Simulation summary

Crystal; Space group; System; Functional; Remark; Result
CdMnS2(11-20) surface; R3m; 6.1 Å thick layer; HSE; not the ground state; magnetization M 1.25 μB/atom
CuAl3; C2/m; Ga substituting for Al (next to 8 Al and 4 Cu), 1 in 27; RPBE; doubtful: it includes the strain energy of another functional's geometry; substitutional energy 0.17 eV
ordered Mg2Si0.5Ge0.5(101) surface; P4/mmm; 7.2 Å thick layer; HSE03; -; CBM depth below vacuum 2.56 eV
tetragonal germanium dioxide(100) surface; -; 8.8 Å thick layer; RPBE; -; E_vac − E_VBM 8.33 eV
Fe3C (iron carbide); -; thin (100)-oriented layer, slab thickness of about 8 Å; GGA-PBE; -; vacuum work function 4.13 eV
Bi2NbVO8; I-4m2; -; LDA+U; doubtful; conduction-band effective mass 2.13 m_0
HfNiSi2; Pmn21; -; GGA-PBEsol; -; "a 3.837 Å; b lattice parameter 5.615 Å; unit-cell parameter c 5.120 Å; theoretical density 8.832 g/cm^3; mean NN distance 2.437 Å; shortest interatomic contact 2.349 Å"
ordered Hf0.5Zr0.5O2(010) surface; P2_1/m; 3.6 Å thick layer; HSE; -; CBM depth below vacuum 1.84 eV
YNbO4; P2/c; (001) surface, 10.5 Å film; AM05; -; CBM depth below vacuum 3.55 eV
ordered PbHf0.2Ti0.8O3; Cm; neutral Ti on the Pb site (Ti_Pb) (site 2 of 5), 25-atom simulation cell; GGA-PBEsol; doubtful: the moment doesn't fit the electron count, so bands are partly filled on this k-mesh; "net spin magnetisation per cell 1.497 μB; largest atomic spin magnetic moment 0.850 μB"
ordered LiZnAs0.75P0.25; P-43m; -; r²SCAN; -; bulk modulus B 63 GPa
ordered HfS0.5Se0.5Te; P3m1; La atom occupying a Hf lattice site (La_Hf) (site 2 of 4), on 1 of 12 sublattice sites; PET-OMAD-S (machine-learned potential); doubtful: it includes the strain energy of another functional's geometry; substitutional energy 0.71 eV
3R-niobium disulfide; -; -; optB88-vdW; -; average volume per atom 19.9 Å³/atom
Al4GeO8(001) surface; C2/m; 22.8 Å thick layer; HSE06@PBE; -; CBM depth below vacuum 4.24 eV
ordered AlP0.5Sb0.5(11-20) surface; R3m; 10.3 Å thick layer; r2SCAN+rVV10; -; E_vac − E_VBM 5.19 eV
TiNbC2(11-20) surface; R-3m; 7.7 Å thick layer; GGA-PBEsol; -; "mean NN distance 2.109 Å; distance between the top and bottom atomic planes of the slab 6.158 Å; shortest interatomic contact 2.030 Å"